Task: estimate the optB88-vdW//rev-vdW-DF2 result for Al(CH3) on Rh(111) (remark: the same calculation in rev-vdW-DF2 missed its lab check).
Answer: formation energy w.r.t. Al(s) + CH4(g) + H2(g) -1.46 eV

Q: What does r2SCAN+rVV10//rev-vdW-DF2 give for Ir(PF3)3 on Ir(111) (remark: the same calculation in rev-vdW-DF2 missed its lab check; some starts fell apart, so it may be short-lived)?
A: The formation energy (reference phases: Ir(s), HF(g), PH3(g), H2(g)) is -9.23 eV.

Q: What does r2SCAN+rVV10//rev-vdW-DF2 give for Al(CH3CH(CH2)CH3)Cp adsorbed on Al/Co-terminated CoAl(110) (remark: the same calculation in rev-vdW-DF2 missed its lab check; the program warned about an electronic state; the slab's lower magnetic state isn't used)?
A: The formation energy w.r.t. Al(s) + CH4(g) + H2(g) is 5.99 eV.

Task: estimate the RPBE//rev-vdW-DF2 result for CCN on Ru(0001) (remark: the same calculation in rev-vdW-DF2 missed its lab check).
Answer: ΔE_form with CH4, NH3 and H2 gases as the energy reference 4.09 eV

Task: estimate the rev-vdW-DF2 result for CH2C(O)CHCHCH on Mo(110) (remark: this method missed its lab check).
Answer: ΔE_form with CH4, H2O and H2 gases as the energy reference 2.62 eV

Task: estimate the optB88-vdW//rev-vdW-DF2 result for cyclo[CCCHCHCHCH] adsorbed on WSi2(112), tetragonal polymorph, Si-terminated (remark: the same calculation in rev-vdW-DF2 missed its lab check).
Answer: formation energy (reference species: CH4(g), H2(g)) 6.25 eV

Q: What does HSE06 (relaxed in HSE06) give for an O vacancy holding two H in amorphous In2O3 (site average, EF at the conduction-band edge, referenced to ½O2 and ½H2) (remark: a learned potential made the glass; not checked against measurements)?
A: The energy of formation for charge state +2 is 1.52 eV and the energy of formation for charge state 0 is 3.87 eV.

Q: What does HSE06 give for interstitial N2 in a-InGaZnO4 (cooling rate 3 K/ps) (at the edge of a void, where it stays intact as N2 at net charge 0, neither N attached to a metal, electron chemical potential at the CBM, N2 gas reservoir) (remark: a learned potential made the glass; not checked against measurements; without dispersion; one site in one model; includes a lasting rearrangement of the glass)?
A: The energy of formation for charge state 0 is 1.29 eV.

Q: What does HSE06 give for an interstitial N2 molecule in a-InZnO with In:Zn = 1:2 (located by a void, where at net charge 0 it sits as N2 in molecular form, one N free of metal bonds and the other forming a 2.29 Å Zn–N bond, electron chemical potential at the CBM, referred to gaseous N2) (remark: a learned potential made the glass; not checked against measurements; without dispersion; one site in one model)?
A: The energy of formation for charge state 0 is 2.71 eV.

Q: What does r2SCAN+rVV10//rev-vdW-DF2 give for atomic Rh adsorbed on Al/Rh-terminated RhAl(110) (remark: the same calculation in rev-vdW-DF2 missed its lab check)?
A: The E_form relative to bulk Rh is 1.07 eV.

Q: What does HSE06 (relaxed in HSE06) give for a defect of charge +2 consisting of holes self-trapped as a peroxide in an amorphous oxide of indium, gallium and zinc in the atomic ratio 1:3:6 (on atoms within a few Å of an O site at the top of the valence band, originally bonded to Zn at 1.93 Å, Zn at 2.02 Å, Zn at 2.03 Å, Zn at 2.13 Å, Fermi level at the conduction band minimum, against the perfect film) (remark: a learned potential made the glass; not checked against measurements, and a related check on crystals missed; one site in one model)?
A: The energy of formation for charge state +2 is 3.37 eV.

Task: estimate the r2SCAN result for an O vacancy near the interface of amorphous Al2O3 on bixbyite In2O3(001) (0.1 Å into the amorphous Al2O3 from interface 1, at a site bonded to 2 Al + 2 In, Fermi level at the VBM of bixbyite In2O3, against O2 molecules) (remark: one site in one model; includes a wider rearrangement of the stack; not converged with the cell's size; not checked against measurements).
Answer: formation energy for a defect charge of +1 2.50 eV and formation energy for a defect charge of 0 4.35 eV

Task: estimate the r2SCAN+rVV10//rev-vdW-DF2 result for Co(CH2CHCH2)(CO)2 on the Co/Si-terminated (100) surface of CoSi (remark: the same calculation in rev-vdW-DF2 missed its lab check; the slab's lower magnetic state isn't used).
Answer: formation energy (reference phases: Co(s), CH4(g), H2O(g), H2(g)) 5.31 eV

Q: What does optB88-vdW//rev-vdW-DF2 give for CN adsorbed on Al/Ni-terminated NiAl(110) (remark: the same calculation in rev-vdW-DF2 missed its lab check)?
A: The ΔE_form with CH4, NH3 and H2 gases as the energy reference is 2.18 eV.

Q: What does r2SCAN+rVV10//rev-vdW-DF2 give for Al(acac) adsorbed on Al-terminated θ-CuAl2(001) precovered with 10.9 O per nm² (1.46 nm² cell, acac: acetylacetonate) (remark: the same calculation in rev-vdW-DF2 missed its lab check on clean surfaces; the surface itself rearranges; the layer rearranges into a lower form than its reference; may include a further rebuilding of the surface)?
A: The formation energy (reference phases: Al(s), CH4(g), H2O(g), H2(g)) is 2.81 eV and the adsorption energy penalty vs. the clean surface (positive = weaker binding) is -0.86 eV.

Q: What does r2SCAN+rVV10//rev-vdW-DF2 give for CHCC adsorbed on Si-terminated PtSi(011) (axes b < a < c) (remark: the same calculation in rev-vdW-DF2 missed its lab check)?
A: The formation energy (reference species: CH4(g), H2(g)) is 5.88 eV.

Q: What does DD-PBE0 give for an interstitial O2 molecule in a-InGaZnO of composition In:Ga:Zn = 2:1:1 (adjacent to a void, where the 0 charge state is a spin-triplet O2 molecule with one O coordinated to Zn at 2.43 Å and the other to no cation, EF at the conduction band edge, with respect to gaseous O2) (remark: a learned potential made the glass; not checked against measurements, and a related check on crystals missed; without dispersion; one site in one model)?
A: The energy of formation for charge state 0 is 0.45 eV, the energy of formation for charge state -1 is -0.03 eV and the energy of formation for charge state -2 is -1.22 eV.

Task: estimate the rev-vdW-DF2 result for W(C2H5)F on W(110) (remark: this method missed its lab check).
Answer: formation energy (reference phases: W(s), CH4(g), HF(g), H2(g)) -0.05 eV

Q: What does HISS give for O interstitial near the amorphous SiO2/amorphous InGaZnO4 interface (6.2 Å into the amorphous InGaZnO4 from interface 2, bonded to 1 In + 1 O + 1 Zn at charge +2, bonded to 2 Ga + 1 In + 1 Zn at charge -2, Fermi level at the VBM of amorphous InGaZnO4, against O2 molecules) (remark: one site in one model; the defect moves or rebonds away from this site; not checked against measurements)?
A: The formation energy for a defect charge of 0 is 1.27 eV.

Task: estimate the HSE06 result for interstitial F in a non-crystalline In-Ga-Zn mixed oxide (In:Ga:Zn = 2:1:2 by moles of metal) (site of a three-coordinate fluoride anion at charge -1, F bound to two Zn atoms at 2.06 and 2.14 Å and one In at 2.10 Å, Fermi energy at the conduction band edge, with respect to ½F2) (remark: a learned potential made the glass; not checked against measurements; one site in one model; includes a lasting rearrangement of the glass).
Answer: energy of formation for charge state -1 -2.82 eV